{"formula": "h-BN", "case": "(C_B + Be_B) complex, at the measured lattice, charge -1, spin 1/2, about Cs symmetry, nucleus: B with 3 N at 1.40 to 1.48 Å, 2.54 Å from the atom with the most spin", "xc": "DD-PBE0 on HSE06 geometries", "isotropic ¹¹B hyperfine coupling constant [MHz]": 3.16, "b(¹¹B) (A∥ = a + 2b) [MHz]": 2.21, "¹¹B quadrupolar coupling constant CQ [MHz]": 3.39, "N↑ − N↓ in the atom's Voronoi cell [electrons]": 0.039}